First-principles data

crystal  space group  case  method  remark  result
ZrAg2Rb2Se2Te2  C2  neutral Te_Ag defect (site 2 of 2), calculated in a cell of 36 atoms  HSE03  -  calculated largest spacing between adjacent energy levels near the Fermi level 1.280 eV; total spin moment per cell 1 μ_B; maximum local spin moment 0.171 μ_B
CdMg3S4  P-43m  Tl_Cd defect, on 1 of 8 sublattice sites  PBEsol+D3  doubtful: it includes the strain energy of another functional's geometry  substitution energy 1.4 eV
Rh3Ta4  P6/mmm  neutral V_Ta defect (15-fold site), calculated in a cell of 28 atoms  HSE06  -  density of electronic states g(E) within roughly 0.4 eV on either side of the Fermi level 0.522 states/eV per atom
Zn3STe2  P63mc  neutral H_i defect, calculated in a cell of 36 atoms  r²SCAN+D4  -  total spin moment per cell 1 μ_B; maximum local spin moment 0.121 μ_B
Ti5Si  R32  neutral V_Si defect, calculated in a cell of 24 atoms  r2SCAN  -  average outward relaxation of the first-neighbor shell around the defect 0.019 Å; maximum host-atom displacement Δr_max 0.082 Å
AgSbS  Pnma  -  PBEsol  -  calculated band-gap energy 0.0 eV
In2F3  C2/m  -  PBEsol  -  heat of formation -2.0 eV atom⁻¹
Zn2SSe  Pm  Sb_S defect (site 1 of 3), on 1 of 6 sublattice sites  r2SCAN  -  unit cell dimension a 6.762 Å; b-axis lattice constant 3.959 Å; c 9.765 Å; ⟨d⟩ from the doped site to its 4 NNs 2.554 Å; volumetric strain based on volume per atom 3.280 %